According to r2SCAN+rVV10, ZrCl4 adsorbed on fluorinated anatase TiO2(101), with 5.2 terminal F and 5.2 bridging F per nm² (coverage 0.86 per nm², intact) has a shortest bond from adsorbate Zr to surface F of 2.41 Å and a largest change in Zr-Cl bond length on adsorption of 0.028 Å.

At the r2SCAN+rVV10 level, Zr(NMe2)4 adsorbed on fluorinated monoclinic HfO2(001), with 7.6 bridging F per nm² (molecular adsorption, coverage 0.95 nm⁻²) (remark: one of several forms of this termination; the surface is metastable, as it has a lower form) shows a shortest bond from adsorbate Zr to surface F of 2.32 Å, a shortest bond from adsorbate N to surface Hf of 2.23 Å, a shortest bond from adsorbate Zr to surface O of 2.21 Å, a largest change in Zr-N bond length on adsorption of 0.361 Å, a largest change in C-N bond length on adsorption of 0.043 Å and a largest change in C-H bond length on adsorption of -0.013 Å.